First-principles data

* the reaction NiCl2* → NiCl* + Cl* on Ni-terminated δ-Ni2Si(100) (axes b < a < c) precovered with 22.9 Ni per nm², 1.05 nm² cell: harmonic transition-state theory on rev-vdW-DF2 (remark: this method missed its lab check on clean surfaces' barriers; no saddle was found on the path) common logarithm of the rate constant of the back reaction in s⁻¹ per site, at 300 °C and unit coverages 11.6, common logarithm of the reaction probability per molecule striking the surface from the gas at 300 °C 0.0
* reaction RhCp(CO)2* → Rh(cyclo[CCHCHCHCH])(CO)2* + H* on Al/Rh-terminated RhAl(110): harmonic transition-state theory on optB88-vdW//rev-vdW-DF2 (remark: the same calculation in rev-vdW-DF2 missed its lab check on barriers; an adsorbate's ring lies on the surface, and has nearly left its metal) common logarithm of the rate constant of the back reaction in s⁻¹ per site, at 300 °C and unit coverages 4.6